| Crystal | System | Functional | Remark | Impurity segregation energy with respect to the substitutional position in bulk Ru (negative = attractive) [eV] |
|---|---|---|---|---|
| chlorine segregated at the Ru(0001)∥Ta-terminated WC-type TaN(0001) coincidence interface | substitutional at the Ru site under greatest compression, 1.01 nm² per solute, 16:13 supercell matching, rotation 13.9°, in-plane strain in TaN of 2.2% and 2.2% | r2SCAN meta-GGA | not checked against measurements; an idealized interface, with no sites tried inside the TaN | -0.55 |
| As at the Σ7 symmetric tilt grain boundary with [0001] tilt axis and (213̄0) boundary plane in hcp Ru | on the most open Ru site of the GB, 1 solute/0.61 nm² | r2SCAN meta-GGA | this method missed its lab check | -0.88 |